Computed values

V_O near the a-HfO<sub>2</sub>/a-In<sub>2</sub>O<sub>3</sub> interface, 0.3 Å into the amorphous In2O3 from interface 2, total charge +1, reaction: H in the O vacancy → the vacancy + H on a nearby anion; DFT (r2SCAN) (remark: one path at one site in one model; the products have a lower arrangement; not checked against measurements); backward barrier: 0.62 eV; reaction energy, ΔE: 0.69 eV